[PBEsol] InAlO3 (space group R3c, #161), (11-20) face, t_film = 7.7 Å: calculated band gap = 1.8 eV
[LDA] Ti2MoAl (space group Fm-3m, #225), (110) face, t_film = 4.4 Å: work function = 4.5 eV
[PBEsol] monoclinic gallium(III) oxide, (100) face, t_film = 11.9 Å: calculated band gap = 2.2 eV [observed: bulk Ga2O3 (β, C2/m): optical gap = 4.7 eV (single crystal, (100) face, UV transmission)]
[PET-OMat-S (machine-learned potential)] alpha-magnesium hydride (space group P4_2/mnm, #136): shear modulus (Hill average) = 33.59 GPa, Young's modulus (Hill average) = 82.23 GPa, elastic constant C11 = 71.08 GPa, elastic constant C12 = 34.24 GPa, elastic constant C13 = 29.67 GPa, elastic constant C33 = 129.4 GPa
[PBE] InGaSb2 (space group P3m1, #156), (11-20) face, t_film = 6.7 Å (remark: doubtful: it includes the strain energy of another functional's geometry): surface energy = 0.3 J/m2
[PBE+D3(BJ)] PtSeTe (space group P3m1), sheet, 4 layers (remark: doubtful): work function = 4.2 eV
[PBE] NbP (space group I41md), (110) surface, 8.2 Å film: work function = 3.9 eV
[MACE-MPA-0 (machine-learned potential)] Sn3MgO4 (space group P-1): bulk modulus = 32 GPa
[r²SCAN] Hf3Nb5C8 (space group Amm2, #38): density = 9.761 g/cm³, mean distance to the nearest neighbour = 2.251 Å, lattice constant a = 4.531 Å, lattice constant b = 6.413 Å, lattice constant c = 12.84 Å, mean distance from C to its 6 nearest neighbours = 2.267 Å
[PET-OMat-S (machine-learned potential)] Ru2HgSi (space group P4/mmm, #123), (110) face, t_film = 6.2 Å: surface energy = 1.4 J/m2
[PBE] Ge3Si3N8 (space group P-6), O substituting for N (next to 3 Ge), 12.5% O: lattice constant a = 8.031 Å, lattice constant c = 3.020 Å, mean distance from the doped site to its 3 nearest neighbours = 1.958 Å, change in volume per atom = 3.893 %
[PBE] Ba4BiP (space group Cmcm): density = 5.304 g/cm³, mean distance to the nearest neighbour = 3.418 Å, lattice constant a = 7.287 Å, lattice constant b = 18.36 Å, lattice constant c = 7.386 Å, mean distance from P to its 9 nearest neighbours = 3.614 Å
[PBEsol] Bi3Se2S (space group P-3m1, #164), (11-20) face, t_film = 4.5 Å (remark: doubtful): density of states within about 0.2 eV of the Fermi level = 0.189 states/eV per atom
[WC] GaBSb2 (space group R3m, #160), (11-20) face, t_film = 8.0 Å: electron affinity = 4.2 eV
[PBE] sodalite-type magnesium oxide, (001) face, t_film = 6.6 Å: calculated band gap = 0.4 eV [observed: bulk MgO (Fm-3m): band gap = 8.0 eV (probably optical gap)]
[PBE] CdGa2 (space group P-3m1, #164), substitutional Zn on the Ga site, substitution level 1/18: lattice constant a = 3.161 Å, lattice constant c = 6.972 Å, mean distance from the doped site to its 12 nearest neighbours = 3.022 Å, change in volume per atom = -1.139 %